Simulation summary

According to HISS, an In dangling bond (backed by two P and one O) with added F near the interface of HfO2 on In-terminated InP(001) (1.0 Å into the InP from interface 2, the lower cation-terminated (001) face of InP against HfO2) (remark: one site in one model; a lower structure may be missing; the passivant doesn't stay bonded at the defect; the defect moves or rebonds away from this site; its depth differs with its charge; the same calculation in HSE06 missed its lab check) has a transition level above valence band of InP (+2/0) of 1.00 eV. According to r2SCAN meta-GGA, substitutional P on an In site near the Al2O3/InP(001) interface with In-terminated InP (depth 0.4 Å into InP from interface 1 (top cation-terminated InP(001)/Al2O3 interface), bonded to 3 O and 2 P) (remark: one site in one model; a metastable level in HSE06; includes a wider rearrangement of the stack; the same calculation in HSE06 missed its lab check) has a transition level above valence band of InP (+2/+1) of 0.92 eV.